First-principles data

When rhombohedral LiUO3 (lithium uranium oxide) [R3c] is calculated with r2SCAN+U, the O quadrupolar coupling magnitude is 0.932 MHz and the highest pure quadrupole resonance frequency of oxygen is 0.269 MHz.